Simulation summary

When tetragonal Mg$_2$MnF$_6$ [P4$_2$/mnm] is calculated with r2SCAN+U, the enthalpy of formation is -3.54 eV atom⁻¹. We ran r2SCAN+rVV10 on C2H8NO2P [P21/c] and found that its enthalpy of formation is -0.66 eV atom⁻¹. When Fr2KMo3F12 [R-3m] is calculated with r2SCAN+U, the enthalpy of formation is -2.90 eV atom⁻¹. When monoclinic Sr$_2$PaCl$_8$ [C2/m] is calculated with r2SCAN+rVV10, the enthalpy of formation is -2.59 eV atom⁻¹. We ran r2SCAN+rVV10 on rhombohedral CaAg$_3$Te$_3$ [R$\bar{3}$] and found that its enthalpy of formation is -0.53 eV atom⁻¹. When NbAgZn6 [P4/mmm] is calculated with r²SCAN, the enthalpy of formation is -0.06 eV atom⁻¹. We ran r²SCAN on green phase BaSm$_2$CuO$_5$ and found that its enthalpy of formation is -2.92 eV atom⁻¹. We ran r²SCAN on tetragonal Rh$_2$ZnGa [P4/mmm] and found that its enthalpy of formation is -0.66 eV atom⁻¹. When rhombohedral Zn$_2$GaCr$_3$Se$_8$ [R$\bar{3}$m] is calculated with r²SCAN, the enthalpy of formation is -0.81 eV atom⁻¹. We ran r²SCAN on tetragonal Zr$_2$InSb$_2$ [P4/mbm] and found that its enthalpy of formation is -0.56 eV atom⁻¹. We ran r²SCAN on tetragonal YHf$_2$Ir$_2$ [I4/mmm] and found that its enthalpy of formation is -0.89 eV atom⁻¹. When trigonal Fe$_2$Ni$_3$Ga [P$\bar{3}$m1] is calculated with r²SCAN, the enthalpy of formation is -0.14 eV atom⁻¹.